compound, space group, case, theory, remark, result, experiment
In2GaAlO6, R3, "Si dopant on a Ga site (Si(Ga)), substituted fraction x = 1/4", GGA-PBE, -, lattice constant a 5.256 Å; lattice constant c 13.72 Å; mean distance from the doped site to its 6 nearest neighbours 1.859 Å; change in volume per atom -0.516 %, -
lithium bismuthide, P6_3/mmc, "neutral vacancy on the Li sublattice (V(Li)) (11-fold site), in the lithium-rich limit, using a cell of 24 atoms", r2SCAN meta-GGA, doubtful: it includes the strain energy of another functional's geometry, formation energy 1.53 eV, -
PbSb2O3S3, Cm, "Ge dopant on a Sb site (Ge(Sb)), substituted fraction x = 1/6", r2SCAN meta-GGA, -, lattice constant a 5.823 Å; lattice constant b 9.809 Å; lattice constant c 5.998 Å; mean distance from the doped site to its 3 nearest neighbours 1.848 Å; change in volume per atom -0.287 %, -
YLuSe2F2, R-3m, -, GGA-PBE, -, lattice constant a 4.037 Å; lattice constant c 26.74 Å; density 6.067 g/cm³; mean distance to the nearest neighbour 2.581 Å; shortest distance between two atoms 2.357 Å, -
Zn5S2Se2Te, I-4m2, -, GGA-PBE, -, lowest optical phonon at the zone centre (negative if imaginary) 35.29 cm⁻¹, -
PtSeTe, P3m1, "neutral vacancy on the Te sublattice (V(Te)), vs. pure elements, 27 atoms/cell", r2SCAN+D3(BJ), -, formation energy 2.34 eV, -
beta-gallium selenide, -, "sheet, 2 ML", PBE+D3(BJ), -, cleavage energy 0.30 J/m2, -
hcp Co, P63/mmc, "Fe substituting for Co, 1 in 36", MACE-MPA-0 (machine-learned potential), -, substitution energy 0.10 eV, -
MnFe2Si, Fm-3m, -, r2SCAN meta-GGA, "doubtful: the average over energy may be far from the value at the Fermi level itself, and can even change the other way", density of states within about 0.4 eV of the Fermi level 0.723 states/eV per atom, -
Bi3SbS3Te3, Cm, "(010) surface, 4.2 Å film", GGA-PBEsol, -, ionization energy 5.15 eV, -
TaAsP, C2/m, "(100) surface, 4.0 Å film", GGA-PBE, -, work function 5.27 eV, -
GeZrO4, Cmmm, -, GGA-PBEsol, -, calculated band gap 1.26 eV, -
Be2CdZnTe3Se, Cm, -, DFT-LDA, -, calculated smallest direct gap 1.505 eV, -
CdMnZnTe3(010) slab, Imm2, t_film = 8.8 Å, GGA-PBEsol, -, surface energy 0.33 J/m2, -
IGZO, R3m, "neutral antisite Zn on the In sublattice (Zn(In)), vs. pure elements, 28 atoms/cell", MACE-MPA-0 (machine-learned potential), -, formation energy 1.77 eV, -
Si3H, P-3m1, "sheet, 2 ML", HSE06@PBE, -, calculated band gap 1.50 eV, -
GeSi3O8, C2, "neutral Li interstitial, 24-atom cell, from the pure elements", MACE-MPA-0 (machine-learned potential), -, formation energy -1.02 eV, -
Cs2HgO2, I4/mmm, with -2% equibiaxial strain applied parallel to (001), GGA-PBE, -, calculated widest gap near the Fermi level 2.067 eV; calculated gap between filled and empty levels 2.067 eV, -
Cs2TeBr3Cl3, Fmm2, -, GGA-PBEsol, -, static dielectric constant 8.2, -
SnGeSTe(010) slab, Cm, t_film = 8.4 Å, HSE06@PBE, -, ionization energy 5.03 eV, -
RuSeTe(100) slab, Pmn2_1, t_film = 9.9 Å, BLYP, doubtful: the gap is so narrow that the bands may be crossed or inverted, calculated smallest direct gap 0.174 eV, -
LuAl3(0001) slab, P6_3/mmc, t_film = 4.6 Å, r2SCAN meta-GGA, -, work function 3.57 eV, -
Hf4C3N, R-3m, "neutral antisite N on the C sublattice (N(C)) (site 2 of 2), vs. pure elements, 32 atoms/cell", revPBE+D3(BJ), -, formation energy -1.80 eV, -
Mg3SSeTe, P3m1, -, DFT-LDA, -, calculated smallest direct gap 1.220 eV, -
rock-salt barium oxide(001) slab, Fm-3m, t_film = 5.5 Å, HSE06@PBE, -, electron affinity 1.02 eV, BaO (Fm-3m): electron affinity 1.3 eV
TaMo3S6Se2, Pm, "As dopant on a S site (As(S)) (site 1 of 6), 16.7% As doping", PBE+D3(BJ), -, lattice constant a 5.573 Å; lattice constant b 3.199 Å; lattice constant c 12.33 Å; mean distance from the doped site to its 3 nearest neighbours 2.590 Å; change in volume per atom 0.370 %, -
Be2MnCo, Fm-3m, -, GGA-PBE, -, net magnetic moment 0.75 μB/atom, -
Fe2Ni(10-11) slab, P-3m1, t_film = 5.9 Å, GGA-PBEsol, -, surface energy 2.43 J/m2, -
ZrS2, P63/mmc, "sheet, 1 layer", PBE+D3(BJ), -, mean distance to the nearest neighbour 2.578 Å; height between the outermost atoms 3.150 Å; lattice constant a 3.535 Å, -
Sc5Cl8, C2/m, "sheet, 1 layer", DFT-LDA, doubtful, density of states within about 0.2 eV of the Fermi level 0.429 states/eV per atom, -
Sn2CSi9, P3, -, GGA-PBE, -, density 3.437 g/cm³; mean distance to the nearest neighbour 2.225 Å; lattice constant a 6.659 Å; lattice constant c 6.318 Å; mean distance from Sn to its 4 nearest neighbours 2.654 Å; mean distance from C to its 4 nearest neighbours 1.962 Å, -
CdHg3Se4, P-42m, "neutral vacancy on the Hg sublattice (V(Hg)) (site 2 of 2), referenced to the elemental phases, 32 atoms per supercell, biaxial ε∥ = -0.5% in (001)", GGA-PBEsol, -, formation energy 2.01 eV, -